Simulation summary

At the r²SCAN+rVV10 level, the reaction SiHCl3(g) → SiHCl2* + Cl* (dissociative adsorption; the two halves go to the two atoms of one dimer) at whichever two nearby dimer atoms give the lowest path (bare Si and bare Si) on Si(001)-2×1, clean, simulated with four surface dimers per cell (1.18 nm² cell) shows a Si-Si bond length of the newly formed bond in the product of 2.33 Å and a length of the newly formed Cl-Si bond in the product of 2.08 Å.